Simulation summary

crystal; symmetry; case; method; remark; result
In2SnGeN4; No. 121; -; PBEsol; -; average DOS within approximately ±0.2 eV of the Fermi level 0.127 states/eV per atom
Fe2CoPtNi2; P4mm; -; PET-OMat-S (machine-learned potential); -; ΔEf -0.04 eV/atom
AlB4N3P2; No. 160; -2% (0001) biaxial strain; r2SCAN; -; lattice strain Δd/d0 of the (0001) planes 0.508 %
BaPO3; R3m; -; r2SCAN; -; softest optical mode frequency at q = 0 (negative if unstable) -30.80 cm⁻¹
AlScBa; No. 129; -; SevenNet-l3i5 (machine-learned potential); doubtful: it relaxed to a cell whose proportions differ from the given one's by over 8%; "C44 13.01 GPa; ν_VRH 0.313; aggregate compressional wave velocity VP 3.515 km s⁻¹; shear sound speed (polycrystalline) 1.835 km s⁻¹; θD from elastic constants 189.6 K"
InAsS4; No. 82; -; r2SCAN; -; ΔEf -0.34 eV/atom
HgAg2SiSe4; No. 121; +6.75% [110]/[001] shear strain; SG4; without LO-TO splitting; highest Γ-point phonon frequency 404 cm⁻¹
Sc2GaAlN4; P4/mmm; -; HLE17; -; me* 0.31 m_e
MnAgCuSiTe4; No. 82; -; HSE06; -; calculated E_gap 1.31 eV
GaZnRhIr; No. 216; +1.5% (110) biaxial strain; r2SCAN+SOC; -; "average DOS within approximately ±0.2 eV of the Fermi level 0.252 states/eV per atom; average vF 8.701 10⁵ m/s; E_strained − E_unstrained 6.967 meV/atom; avg. in-plane stress (+ = tension) 5.308 GPa"
Zn4SSe3; No. 8; -; PET-OMAD-S (machine-learned potential); -; atomic volume 21.5 Å^3/atom
VNbZr2N4; No. 25; -; PBEsol+DMFT; -; "maximum PM-phase persistent d-shell moment 0.700 μB; largest instantaneous d-shell moment m_inst 1.838 μB; mass enhancement m*/m 1.471"
CaSb2SnO6; R3; +0.75% shear strain between [1-100] and [0001]; r2SCANh; -; calculated E_gap 4.26 eV
AuLaOS; No. 67; -; r2SCAN; doubtful; me* 0.37 m_e
AgRbCsSb; No. 40; -; PBEsol; -; atomic volume 38.5 Å^3/atom
In2Li2SeS3; No. 5; -; r2SCAN; -; "average ε∞ 4.806; orientationally averaged refractive index in the long-wavelength limit 2.192"
Zn3Ba2S5; No. 65; -; r2SCAN; -; "crystal density 4.143 g/cm³; mean nearest-neighbour (NN) spacing 2.531 Å; unit-cell edge length a 4.977 Å; unit cell dimension b 24.01 Å; c 4.232 Å; average distance from the Zn site to its 4 nearest neighbors 2.426 Å"
Pt6ScY2Ca3; No. 5; -; r2SCAN+SOC; -; calculated E_gap 0.00 eV
Pt5Er; No. 191; -; PBEsol+SOC; -; calculated E_gap 0.00 eV
VMgO3; No. 63; under biaxial strain of +1.6% in the (100) plane, other dimensions fixed; HSE06; -; total magnetic moment per atom 0.20 μB/atom
Mg3Sc4Al; P4/mmm; -; MACE-MPA-0 (machine-learned potential); -; ΔEf -0.15 eV/atom
ZrY2MgN4; No. 121; -; MACE-MPA-0 (machine-learned potential); -; "isotropic shear modulus μ (Hill approximation) 37.58 GPa; VRH Young's modulus 101.0 GPa; C11 137.4 GPa; C12 93.15 GPa; C13 91.96 GPa; C33 139.9 GPa"
Sc2EuO4I; No. 123; -; PBEsol; -; softest optical mode frequency at q = 0 (negative if unstable) -39.44 cm⁻¹
AlAgSiO4; No. 82; -; LDA; -; atomic volume 12.9 Å^3/atom